First-principles data

1. single Co adatom on the Cu_0.75In_0.25 top layer of Cu(111): transition-state theory on RPBE with r2SCAN+rVV10's prefactor (remark: not checked against measurements; the added element's arrangement is assumed; the prefactor is assumed, and may be tenfold off) per-path rate constant for adatom exchange with a surface atom at 25 °C 6.5 s⁻¹, per-path rate constant for adatom exchange with a surface atom at 100 °C 1500 s⁻¹, per-path rate constant for adatom exchange with a surface atom at 250 °C 690000 s⁻¹, per-path rate constant for adatom exchange with a surface atom at 400 °C 2.1e+07 s⁻¹
2. single Al adatom on the Ag(110) surface: transition-state theory on PBEsol with r2SCAN+rVV10's prefactor (remark: the same calculation in r2SCAN+rVV10 missed its lab check on barriers; the prefactor is assumed, and may be tenfold off) per-path rate constant for adatom exchange with a surface atom at 25 °C 1.9e+09 s⁻¹, per-path rate constant for adatom exchange with a surface atom at 100 °C 8.5e+09 s⁻¹, per-path rate constant for adatom exchange with a surface atom at 250 °C 4.6e+10 s⁻¹, per-path rate constant for adatom exchange with a surface atom at 400 °C 1.2e+11 s⁻¹
3. single Si adatom on the Ir(100) surface: transition-state theory on RPBE with r2SCAN+rVV10's prefactor (remark: the same calculation in r2SCAN+rVV10 missed its lab check on barriers; the prefactor is assumed, and may be tenfold off) per-path rate constant for adatom exchange with a surface atom at 25 °C 9.9e-06 s⁻¹, per-path rate constant for adatom exchange with a surface atom at 100 °C 0.040 s⁻¹, per-path rate constant for adatom exchange with a surface atom at 250 °C 510 s⁻¹, per-path rate constant for adatom exchange with a surface atom at 400 °C 98000 s⁻¹